Computed values

[r2SCAN meta-GGA] Na5Pb3Sb (P6_3/mcm, No. 193): energy width of the hyperbolic regime = 0.00 eV, C* value in CIELAB colour space = 1, L* = 90, a* (redness/greenness) = -1, b* value = 0.00, minimum principal-axis plasma energy ħω_p,min = 2.63 eV